Within HSE06 hybrid DFT, a neutral missing As atom (V_As) (site 2 of 4) in InGa6As7 in I-4m2 (28-atom cell) is found to have a calculated max. energy gap near EF of 0.689 eV and a calculated HOMO-LUMO energy gap ΔEHL of 0.000 eV.
Within HSE06 hybrid DFT, LaAlGeO5 in C2/c is found to have a calculated max. energy gap near EF of 5.532 eV and a calculated HOMO-LUMO energy gap ΔEHL of 5.532 eV.
Se substituting for Ge (Se_Ge) in scheelite-type zirconium orthogermanate (1 in 4) was studied in AM05, where its calculated max. energy gap near EF equals 2.785 eV and its calculated HOMO-LUMO energy gap ΔEHL equals 2.785 eV.
Within evGW0@r²SCAN, a neutral Ta-on-Nb antisite in TaNbO5 in C2 (28-atom cell) is found to have a calculated max. energy gap near EF of 4.477 eV and a calculated HOMO-LUMO energy gap ΔEHL of 4.477 eV.
Within HSE06 hybrid DFT, GaAl5P5As in Pm is found to have a calculated max. energy gap near EF of 2.136 eV and a calculated HOMO-LUMO energy gap ΔEHL of 2.136 eV.
Within HSE06 hybrid DFT, K2CdGeO4 in I-4 is found to have a calculated max. energy gap near EF of 4.045 eV and a calculated HOMO-LUMO energy gap ΔEHL of 4.045 eV.
Ga8P5As3 in P3m1 was studied in HSE06 hybrid DFT, where its calculated max. energy gap near EF equals 1.714 eV and its calculated HOMO-LUMO energy gap ΔEHL equals 1.714 eV.
Within DD-RSH-CAM, ordered CuGaSe1.5Te0.5 in C2 is found to have a calculated max. energy gap near EF of 1.633 eV and a calculated HOMO-LUMO energy gap ΔEHL of 1.633 eV.
A neutral Te vacancy (next to 1 Ca, 3 Pb and 2 Sn) in CaPb2SnTe4 in P2/m (32-atom cell) was studied in N12, where its calculated max. energy gap near EF equals 0.612 eV and its calculated HOMO-LUMO energy gap ΔEHL equals 0.612 eV.
Within r2SCAN meta-GGA, a neutral missing Al atom (V_Al) in GaAlS2Se in Cm (30-atom cell) is found to have a calculated max. energy gap near EF of 0.977 eV and a calculated HOMO-LUMO energy gap ΔEHL of 0.000 eV.
Within OFR2, Zr substituting for Hf (Zr_Hf) in HfAt4 in P-1 (1 in 6) is found to have a calculated max. energy gap near EF of 1.591 eV and a calculated HOMO-LUMO energy gap ΔEHL of 1.591 eV.
Se substituting for S (Se_S) in germanium disulphide (GeS2) in P4_2/nmc (1 in 16) was studied in r²SCAN+D3(BJ), where its calculated max. energy gap near EF equals 1.210 eV and its calculated HOMO-LUMO energy gap ΔEHL equals 1.210 eV. Experiment gives undoped GeS2 (amorphous, glass) an optical gap of 3.2 eV (approximate).
Te substituting for In (Te_In) in pyrochlore indium pyrosilicate (1 in 8) was studied in HSE06 hybrid DFT, where its calculated max. energy gap near EF equals 3.450 eV and its calculated HOMO-LUMO energy gap ΔEHL equals 0.000 eV.
Within DD-r²SCANH, neutral H in an interstitial position (H_i) in Ba2VPO7 in Cm (33-atom cell) is found to have a calculated max. energy gap near EF of 5.566 eV, a calculated HOMO-LUMO energy gap ΔEHL of 5.566 eV, a total spin magnetic moment of the cell of 1 μB and a largest atomic spin magnetic moment of 0.785 μB.
beryllium diphosphide (BeP2) in C2/c was studied in DD-RSH-CAM, where its calculated max. energy gap near EF equals 1.589 eV and its calculated HOMO-LUMO energy gap ΔEHL equals 1.589 eV.
Within r2SCAN meta-GGA, Ga7P4As2Sb in Cm is found to have a calculated max. energy gap near EF of 0.208 eV and a calculated HOMO-LUMO energy gap ΔEHL of 0.208 eV.